{"formula": "protolytic elimination of HF from RuH2(O)F2 + H2 to form RuH3(O)F in the gas phase", "xc": "r2SCAN-D4//ωB97X-D3(BJ)", "remark": "the same calculation in ωB97M-V missed its lab check on transition metals' reaction enthalpies; a species has a lower, rearranged form", "H(products) − H(reactants) at 298 K [kJ/mol]": -20.2}
{"formula": "SiGe:Mg (F-43m, [Mg] = 1.5×10²¹ cm⁻³, 6.25% of the Ge sublattice)", "case": "ordered alloy, neutral dopants in a periodic supercell, undoped r2SCAN lattice parameters, without SOC", "xc": "TASK on r2SCAN geometries", "remark": "the same calculation in HSE06 missed its lab check", "calculated bandgap shift upon doping, measured between the host-like band edges [eV]": -0.318}
{"formula": "hexagonal gallium nitride", "case": "complex of a Si dopant on a Ga site and a Li dopant on a Ga site, charge +1, spin 1, about C1 symmetry, nucleus: Ga with 4 N at 1.92 to 1.98 Å, 1.94 Å from the atom with the most spin", "xc": "HSE06", "e²qQ/h for ⁶⁹Ga [MHz]": -14.9, "asymmetry of the EFG tensor": 0.62, "net unpaired spin inside the atomic Voronoi polyhedron [electrons]": -0.006, "PAW-sphere s spin population of the atom [electrons]": -0.006, "p-projected spin magnetization within the atom's PAW sphere [electrons]": -0.010, "integrated d spin density inside the atomic PAW sphere [electrons]": 0.009}
{"formula": "zircon-type hafnium silicate", "case": "complex of a Ti dopant on a Hf site and an Al dopant on a Si site, charge -1, Cs symmetry, local vibrational mode: the highest of 2, in a phonon gap", "xc": "r2SCAN", "remark": "its lab check passed, but had no case like this", "harmonic vibrational wavenumber [cm-1]": 830}
{"formula": "bare β-Si3N4(0001)", "case": "reaction AlMe3 → AlMe2* + Me* (dissociative adsorption), A_cell = 1.50 nm²", "xc": "r2SCAN+rVV10", "remark": "not checked against measurements; other bonds change too", "reaction energy relative to the separated reactants [eV]": -6.11}
{"formula": "hydroxylated m-ZrO2(001) surface at a bridging OH coverage of 7.5 nm⁻²", "case": "band of the bend of OH bonded to two Zr (mixed with the antisymmetric Zr-O stretch of OH bonded to two Zr; the 4th highest in wavenumber of 4 such; one mode per cell) at the reacting site after the step O-H* + HfCl4 → O-HfCl3* + HCl, 1.1 nm² per periodic cell", "xc": "PBEsol", "remark": "not checked against measurements; the product may have lower forms; less sure, as it couples to atoms that were held", "IR band intensity per simulation cell (electric field along the surface normal) [km/mol]": 4.4}
{"formula": "(101)-oriented alpha-cristobalite SiO2 with 4.9 Q3 Si-OH surface sites per nm²", "case": "band of the Hf-C stretch of CH bonded to two C and Hf (mixed with the skeletal bend at CH bonded to two C and Hf; 2 modes per cell) at the reacting site after the step O-H* + HfCp2Me2 → O-Hf(C5H5)2Me* + CH4, 1.6 nm² per periodic cell", "xc": "PBEsol", "remark": "the product may have lower forms", "mean bond length ⟨r⟩ of the stretching bonds [angstrom]": 2.488}
{"formula": "Bi_5 cluster on the clean RuO2(110) surface", "case": "lowest-energy structure found, unreacted with the surface", "xc": "PBEsol", "remark": "the same calculation in r2SCAN+rVV10 missed its lab check; the slab's magnetism may be an artefact", "binding energy per atom relative to isolated adatoms (positive = bound) [eV]": 0.47, "single-atom removal energy, referenced to an isolated adatom on the surface [eV]": 0.42, "cohesive energy per atom of the adsorbed cluster, including its bonding to the surface, vs. free atoms (positive = bound) [eV]": 3.19, "fragmentation energy into adsorbed clusters of 3 and 2 atoms [eV]": -0.04}